DFT results

Task: estimate the r2SCANh result for F2 Mg1 (space group #136) (on the lattice of MnF2).
Answer: computed band-gap energy 7.85 eV

Q: What does r2SCAN+D3(BJ) give for ZrSnSe4 (space group C2/m) (-1% uniaxial strain along [001])?
A: The energy difference ΔE with respect to the unstrained lattice is 0.626 meV per atom and the uniaxial stress (+ tensile, − compressive) is -0.786 GPa.